First-principles data

ωB97X-D3(BJ) predicts that gaseous SeCl(OEt)⁺ (doublet, cation of: chloro(ethoxo)selenium) has a d(Se–Cl) of 2.079 Å, a d(Se–O) of 1.686 Å and an angle between the Se–Cl and Se–O bonds of 106 deg.
ωB97X-D3(BJ) predicts that gaseous SeCl(NMe2)⁺ (doublet, cation of: chloro(dimethylamido)selenium) has a d(Se–Cl) of 2.093 Å, a d(Se–N) of 1.774 Å and an angle between the Se–Cl and Se–N bonds of 101 deg.